Computed values

InAl5N6 (P3m1), C substituting for N (site 4 of 6), 16.7% C; PW91 (remark: doubtful); net magnetic moment of the simulation cell (spin only): 0.210 Bohr magnetons; largest single-site spin moment (m_max): 0.068 Bohr magnetons
zincblende InP (F-43m), neutral P vacancy (VP), calculated in a cell of 32 atoms; HSE06 (remark: doubtful: differences from other cells or methods may come from unequal k-meshes, smearings or other settings); net magnetic moment of the simulation cell (spin only): 1 Bohr magnetons; largest single-site spin moment (m_max): 0.023 Bohr magnetons